| Crystal | Space group | Theory | Remark | Energy of mixing from Bi2InSe4Cl and Bi2InTe4Cl in the C2/m structure [meV/atom] |
|---|---|---|---|---|
| InBi2TeSe3Cl | Cm, No. 8 | MS-PBEl | doubtful: it includes the strain energy of another functional's geometry | -5.580 |